Calculated properties

With r2SCAN, we obtain for BeO6Si2Zn (space group C2) a mass density of 3.08 g/cm³, a formation energy with respect to competing phases of 30 meV atom⁻¹ and a cohesive energy E_c of 5.89 eV per atom.